Calculated properties

| Compound | System | Method | Remark | BE (positive if bound) vs. 2 separate interstitial F 6.3 Å into a-InGaZnO4, EF set at the a-InGaZnO4 VBM [eV] | Energy gained by binding 2 separate interstitial F atoms from 6.3 Å into a-InGaZnO4 (positive if bound), EF at the middle of the a-InGaZnO4 band gap [eV] |
|---|---|---|---|---|---|
| near-interfacial V_O defect containing 2 added F atoms, a-Al2O3 on a-InGaZnO4 | 1.5 Å into the a-InGaZnO4 from interface 1 | HSE | one site in one model; a nearby site is lower; a lower state of another sort isn't counted; a lower structure may be missing; not checked against measurements | -3.12 | 2.13 |